cubic copper(I) telluride by r2SCAN → shear modulus 3 GPa, Young's modulus 8 GPa
α-divanadium carbide by PBE → shear modulus 121 GPa, Young's modulus 311 GPa
rhombohedral Ba2Rh9Cd2In6 (space group R-3m) by r2SCAN → shear modulus 52 GPa, Young's modulus 135 GPa
Sr(N3)2 (space group Fddd) by r²SCAN+rVV10 → shear modulus 20 GPa, Young's modulus 52 GPa
cubic Gd4Mg3Ag9 (space group Pm-3m) by PBE → shear modulus 12 GPa, Young's modulus 33 GPa
orthorhombic TlI (thallium iodide) (space group Cmcm) by r²SCAN+rVV10 → shear modulus 8 GPa, Young's modulus 22 GPa
cubic Be5Al3B4 (space group P-43m) by PBE → shear modulus 132 GPa, Young's modulus 303 GPa
hexagonal Hf3Mo2Si3 (space group P63/mcm) by r2SCAN → shear modulus 93.3 GPa, Young's modulus 240 GPa
LiYbSn (space group P-6m2), no spin by r2SCAN → shear modulus 30.6 GPa, Young's modulus 73.5 GPa
trigonal Li5NiN2 (space group P-3m1) by PBE → shear modulus 35 GPa, Young's modulus 86 GPa
monoclinic Lu2O3 (space group C2/m) by PBE → shear modulus 68 GPa, Young's modulus 178 GPa [measured: Lu2O3 (Ia-3): Young's modulus 204 GPa; Lu2O3 (Mn2O3 type, Ia-3): shear modulus 69.31 GPa (polycrystal, 293 K, 96% dense, resonance)]
hexagonal LiCaSb (space group P-62m) by r2SCAN → shear modulus 32 GPa, Young's modulus 74 GPa
orthorhombic NaOCN (sodium cyanate) (space group P212121) by PBE → shear modulus 7 GPa, Young's modulus 19 GPa
hexagonal IrPb (space group P6/mmm) by r2SCAN → shear modulus 57 GPa, Young's modulus 151 GPa
Li3EuBe2Ge2 (space group R-3m) by r²SCAN+rVV10 → shear modulus 46.7 GPa, Young's modulus 105 GPa
tetragonal TlAlF4 (thallium tetrafluoroaluminate) (space group P4/mmm) by r²SCAN+rVV10 → shear modulus 35 GPa, Young's modulus 90.7 GPa
trigonal KTaV2O8 (space group P-3m1), NSP calculation by r2SCAN → shear modulus 26 GPa, Young's modulus 65 GPa
rhombohedral PbAl2GeO6 (space group R-3) by r²SCAN+rVV10 → shear modulus 45.8 GPa, Young's modulus 111 GPa
hexagonal SrAgSi (space group P-6m2) by r2SCAN → shear modulus 24 GPa, Young's modulus 63 GPa
Ti6Ag2Zn (space group I4/mmm), no spin by r2SCAN → shear modulus 58 GPa, Young's modulus 149 GPa
tetragonal GeO2 (germanium dioxide) (space group I41/amd), NSP calculation by r²SCAN+U → shear modulus 100 GPa, Young's modulus 257 GPa [measured: GeO2 (amorphous): Young's modulus 43 GPa; GeO2 (amorphous, vitreous): shear modulus 18.9 GPa (77 K)]
calcite CaCO3 (space group R-3c) by r2SCAN → shear modulus 33 GPa, Young's modulus 88 GPa [measured: shear modulus 30.6 GPa (calcite, isotropic polycrystal average), Young's modulus 84.3 GPa (calcite)]
hexagonal EuTa4N5 (space group P63/mmc) by r2SCAN → shear modulus 204 GPa, Young's modulus 496 GPa
SrPt (space group Pm-3m) by r2SCAN → shear modulus 27 GPa, Young's modulus 71 GPa